Computed values

| compound | space group | functional | theoretical density [g/cm^3] | formation energy with respect to competing phases [meV atom⁻¹] | atomisation energy per atom [eV atom⁻¹] | DOS at EF [per eV per atom] |
|---|---|---|---|---|---|---|
| lanthanum nickel boride LaNi3B | Imma | r²SCAN+rVV10 | 7.64 | -31 | 5.48 | 0.53 |